{"compound": "HfO2-on-SiO2 dielectric stack on the (110) surface of silicon", "system": "Si atom (bonded to 3 O at 1.63 to 1.71 Å; 1.5 Å from the defect's centre; 1.1 Å into the amorphous SiO2 from the SiO2/HfO2 interface nearest the channel's upper face) at an O vacancy (charge 0; 0.6 Å into the amorphous SiO2 from the SiO2/HfO2 interface nearest the channel's upper face) in a stack", "method": "HSE06 ΔSCF", "remark": "atoms' shifts narrowly missed their lab check; one small model of the interface; the frozen core made Si's shifts 12% too large in test molecules; includes this model's interface dipole", "binding-energy shift of the Si 2p photoemission line from its mean position in the defect-free Si interior [eV]": 1.99}
{"compound": "hafnon (HfSiO4)", "system": "defect pair of a P-for-Si substitution and a La-for-Hf substitution (PSi–LaHf), charge -2, atom: Si with 4 O at 1.67 to 1.71 Å and 1 P at 2.30 Å, 2.3 Å from the defect", "method": "r²SCAN ΔSCF", "remark": "such values missed their lab check; the frozen core may make Si's shifts 10 to 20% too large", "Si 2p core-level shift relative to the perfect crystal [eV]": -0.82, "Si 2p initial-state CLS vs. defect-free bulk [eV]": -0.48, "final-state relaxation contribution to the Si 2p BE shift from the perfect-lattice value [eV]": -0.34}
{"compound": "zinc-blende GaP", "space_group": "F-43m", "system": "Cd on Ga's site next to Si on Ga's site, charge 0, atom: Si with 4 P at 2.24 to 2.29 Å, part of the defect", "method": "HSE06 ΔSCF on r²SCAN geometries", "remark": "such values missed their lab check; one k-point can split like atoms by about 0.3 eV; the frozen core may make Si's shifts 10 to 20% too large", "Si 2p binding energy minus that of silicon substituting for gallium in charge state +1 [eV]": -0.35}
{"compound": "SiO2/GaN(1-100) interface", "system": "Si atom (bonded to 2 O at 1.61 to 1.68 Å, 1 N at 1.80 Å and 1 Si at 2.48 Å; 1.4 Å from the defect's centre; 0.8 Å into the amorphous SiO2 from the interface) at an O vacancy (charge 0; 1.4 Å into the amorphous SiO2 from the interface) in a stack", "method": "PBEsol ΔSCF on HSE06 geometries", "remark": "atoms' shifts narrowly missed their lab check; one small model of the interface; the frozen core made Si's shifts 12% too large in test molecules", "XPS binding-energy shift of Si 2p from the same atom's defect-free value [eV]": -0.57, "Si 2p binding-energy shift excluding final-state screening, vs. the same atom with no defect [eV]": -0.01, "core-hole screening contribution to the Si 2p shift with respect to the same atom in the absence of the defect [eV]": -0.56}
{"compound": "Si(001)–Si4O5N2 interface", "system": "Si atom (bonded to 1 O at 1.63 Å, 2 N at 1.71 to 1.72 Å and 1 Si at 2.42 Å; 1.4 Å from the defect's centre; 1.0 Å into the amorphous Si4O5N2 from the interface) at an N vacancy (charge 0; spin moment 1 μB; 0.4 Å into the amorphous Si4O5N2 from the interface) in a stack", "method": "HSE06 ΔSCF", "remark": "atoms' shifts narrowly missed their lab check; one small model of the interface; the mean of any spin-split line; the frozen core made Si's shifts 12% too large in test molecules", "XPS binding-energy shift of Si 2p from the same atom's defect-free value [eV]": -0.25}
{"compound": "HfO2/SiO2 on strained Si0.75Ge0.25(001) lattice-matched in plane to Si", "system": "Si atom (bonded to 1 O at 1.63 Å, 1 S at 1.99 Å and 2 Ge at 2.45 to 2.46 Å; bonded to the added S; 0.1 Å into the Si0.75Ge0.25 from the Si0.75Ge0.25/SiO2 interface at the channel's lower face) at a Si dangling bond (backed by two Ge and one O) with added S (charge 0; spin moment 1 μB; 0.8 Å into the amorphous SiO2 from the Si0.75Ge0.25/SiO2 interface at the channel's lower face) in a stack", "method": "r²SCAN ΔSCF on HSE06 geometries", "remark": "atoms' shifts narrowly missed their lab check; one small model of the interface; the alloy is an ordered stand-in; the mean of any spin-split line; includes a move of the unpaired electrons, which photoemission may not show; the frozen core made Si's shifts 12% too large in test molecules", "XPS binding-energy shift of Si 2p from the same atom's defect-free value [eV]": -0.59}
{"compound": "SiO2 on (1-100) 4H-SiC", "system": "Si atom (bonded to 3 O at 1.63 to 1.64 Å; 1.5 Å from the defect's centre; 4.1 Å into the amorphous SiO2 from the interface) at an O vacancy (charge 0; 4.6 Å into the amorphous SiO2 from the interface) in a stack", "method": "HSE06 ΔSCF", "remark": "atoms' shifts narrowly missed their lab check; one small model of the interface; the frozen core made Si's shifts 12% too large in test molecules", "XPS binding-energy shift of Si 2p from the same atom's defect-free value [eV]": -0.85}
{"compound": "SiO2 on Si(110)", "system": "Si atom (bonded to 3 Si at 2.33 to 2.36 Å; 2.2 Å from the defect's centre; 2.9 Å into the Si from the interface) at a Si vacancy (charge -1; spin moment 1 μB; 2.9 Å into the Si from the interface) in a stack", "method": "HSE06 ΔSCF", "remark": "atoms' shifts narrowly missed their lab check; one small model of the interface; the mean of any spin-split line; includes a move of the unpaired electrons, which photoemission may not show; the frozen core made Si's shifts 12% too large in test molecules", "XPS binding-energy shift of Si 2p from the same atom's defect-free value [eV]": -1.08}
{"compound": "wurtzite AlN", "system": "defect pair of a Si-for-Al substitution and a S-for-N substitution (SiAl–SN), charge 0, atom: Si with 3 N at 1.81 to 1.82 Å, 2 Al at 2.41 to 2.42 Å and 1 S at 2.50 Å, part of the defect", "method": "r²SCAN ΔSCF", "remark": "such values missed their lab check; the frozen core may make Si's shifts 10 to 20% too large", "Si 2p binding energy minus that of silicon substituting for aluminum in charge state +1 [eV]": -2.44, "initial-state Si 2p binding-energy shift with respect to the Si_Al defect with charge +1 [eV]": -2.06, "final-state contribution to the Si 2p core-level shift relative to Si on the Al site in charge state +1 [eV]": -0.38}